DFT results

Within r2SCAN, N_O defect near the interface between amorphous Al<sub>2</sub>O<sub>3</sub> and the amorphous In<sub>3</sub>GaZn<sub>2</sub>O<sub>8</sub> beneath it (within non-crystalline In<sub>3</sub>GaZn<sub>2</sub>O<sub>8</sub>, 2.4 Å from interface no. 1) (remark: one site in one model; shallow levels aren't counted; includes a wider rearrangement of the stack; a more oxidized form may be more stable; its depth differs with its charge) is found to have a stable charge state at the a-In<sub>3</sub>GaZn<sub>2</sub>O<sub>8</sub> VBM of 5 e and a stable charge q with the Fermi energy at the amorphous In<sub>3</sub>GaZn<sub>2</sub>O<sub>8</sub> conduction-band edge of 0.00 e.
Within TASK, interstitial O near the interface of amorphous HfO2 on amorphous In3GaZn2O8 (0.5 Å into the amorphous In3GaZn2O8 from interface 2, bonded to 1 Hf + 1 O + 2 Zn at charge 0, bonded to 2 Hf + 1 Zn at charge -2) (remark: one site in one model; shallow levels aren't counted; includes a wider rearrangement of the stack; the defect moves or rebonds away from this site) is found to have a stable charge state at the a-In<sub>3</sub>GaZn<sub>2</sub>O<sub>8</sub> VBM of 0.00 e and a stable charge q with the Fermi energy at the amorphous In<sub>3</sub>GaZn<sub>2</sub>O<sub>8</sub> conduction-band edge of -2 e.